First-principles data

Task: estimate the LAK on r²SCAN geometries result for an O atom (bonded to 2 Ga and 1 Zn; 3.58 Å from the defect) at an O vacancy (charge +2; the missing O was bonded to 3 In and 1 Zn; nearest metals In at 1.8 Å, Zn at 2.2 Å, In at 2.4 Å, In at 2.6 Å and Zn at 3.3 Å) in InGaZnO4 (amorphous, quench rate = 270 K/ps) (remark: such values missed their lab check; a learned potential made the glass; includes a lasting rearrangement of the glass).
Answer: electric quadrupole coupling constant C_Q of the O-17 nucleus 4.64 MHz

Task: estimate the r²SCAN result for an O atom (bonded to 3 In and 1 Ga; 2.47 Å from the defect) at interstitial H (charge -1; as a hydroxyl; nearest metals Zn at 2.4 Å, Zn at 2.5 Å, In at 2.6 Å, In at 2.8 Å and In at 3.0 Å) in a-In–Ga–Zn–O with cation ratio In:Ga:Zn = 2:1:1 (remark: such values missed their lab check; a learned potential made the glass; metals trap two of the electrons, and in HSE06 such forms are almost never as stable as charge +1).
Answer: electric quadrupole coupling constant C_Q of the O-17 nucleus 3.27 MHz and quadrupolar asymmetry parameter ηQ 0.75

Q: What does HSE06 on r²SCAN geometries give for an O atom (bonded to 1 In, 1 Ga and 1 Zn; to 1 In, 2 Ga and 1 Zn without the defect; 3.15 Å from the defect) at an O vacancy holding one H (charge -1; as H on metal; the missing O was bonded to 1 In, 1 Ga and 1 Zn; nearest metals Zn at 1.5 Å, Ga at 1.6 Å, In at 2.4 Å, Ga at 3.1 Å and Zn at 3.3 Å) in a-In–Ga–Zn–O with cation ratio In:Ga:Zn = 1:3:2 (remark: such values missed their lab check; a learned potential made the glass; the structure isn't a minimum in HSE06; metals trap two of the electrons, and in HSE06 such forms are almost never as stable as charge +1)?
A: The electric quadrupole coupling constant C_Q of the O-17 nucleus is -3.31 MHz.

Q: What does LAK on r²SCAN geometries give for an O atom (bonded to 2 In and 1 Zn; to 2 In and 2 Zn without the defect; 3.52 Å from the defect) at interstitial H (charge +1; as a hydroxyl; nearest metals Zn at 2.3 Å, In at 2.3 Å, Zn at 2.4 Å, Ga at 2.7 Å and Zn at 3.0 Å) in a-In–Ga–Zn–O with cation ratio In:Ga:Zn = 2:1:3 (remark: such values missed their lab check; a learned potential made the glass)?
A: The electric quadrupole coupling constant C_Q of the O-17 nucleus is -2.86 MHz.

Task: estimate the LAK on r²SCAN geometries result for an O atom (bonded to 4 In at 2.10 to 2.32 Å) (the lower in coupling of 2 such) in In2O3 (amorphous) (sample 3, generated by quenching, no defect introduced) (remark: such values missed their lab check; a learned potential made the glass).
Answer: electric quadrupole coupling constant C_Q of the O-17 nucleus -2.36 MHz

Q: What does HSE06 on r²SCAN geometries give for an O atom (bonded to 2 Ga and 1 Zn at 1.85 to 2.06 Å) in a-In–Ga–Zn–O with cation ratio In:Ga:Zn = 1:1:2 (sample 3, generated by quenching, no defect introduced) (remark: such values missed their lab check; a learned potential made the glass)?
A: The electric quadrupole coupling constant C_Q of the O-17 nucleus is 1.81 MHz.

Task: estimate the HSE06 on r²SCAN geometries result for an O atom (bonded to 3 In; 3.97 Å from the defect) at interstitial H (charge -1; as H on metal; nearest metals In at 1.8 Å, In at 2.0 Å, In at 2.8 Å, In at 3.0 Å and In at 3.4 Å) in a-In–Ga–Zn–O with cation ratio In:Ga:Zn = 3:1:2 (remark: such values missed their lab check; a learned potential made the glass; usually not the lowest form at this charge; includes a lasting rearrangement of the glass).
Answer: electric quadrupole coupling constant C_Q of the O-17 nucleus 6.09 MHz